DFT results

At the RPBE level, interphase-boundary diffusion of O along coincidence-matched Ru(0001)/Ti-terminated TiN(111) (matched at 16:13 surface cells, rotated by 13.9°, TiN strained by 0.3% and 0.3%) (remark: the same calculation in r2SCAN missed its lab check; an idealized interface) shows a ΔE_sub of O relative to the most stable O state there of 1.20 eV and a relative stability of the O interstitial (energy above the lowest-energy O state there) of 0.00 eV.